| crystal | system | functional | remark | energy change on moving Si from the middle of the film to this site (negative if favorable) [eV per Si] |
|---|---|---|---|---|
| free-standing HfO$_2$ slab (parent phase: polar orthorhombic Pca21, orientation: (001), cation layers: 6) | polar axis ∥ c, per 1×2 cell (52 Å²): 2 adsorbed OH⁻ (+P face), 2 adsorbed H⁺ (−P face), 1 Si_Hf (outermost cation layer, +P face) | LDA on r²SCAN+rVV10 geometries | the same calculation in r2SCAN+rVV10 missed its lab check | -1.443 |
| t-ZrO$_2$ (101) slab in vacuum (P42/nmc, 6 cation layers) | indexed on a 3.6 × 3.6 × 5.2 Å cell, bare, doped with 1 Si for Zr per 45 Å² cell, dopants in the outermost cation layer | PBEsol on r²SCAN+rVV10 geometries | the same calculation in r2SCAN+rVV10 missed its lab check | -0.087 |
| free-standing Hf$_{0.5}$Zr$_{0.5}$O$_2$ slab (parent phase: polar orthorhombic Pca21, orientation: (001), cation layers: 6) | polar axis c, Hf and Zr in alternate planes, 1×2 cell, with 2 × (OH⁻ added on the positive face and H⁺ added on the negative face), doped with 1 Si for Hf per 53 Å² cell, dopants in the outermost cation layer at the polarization's positive face | r²SCAN on r²SCAN+rVV10 geometries | the same calculation in r2SCAN+rVV10 missed its lab check; the doped film is only metastable with the dopants in the middle | -1.144 |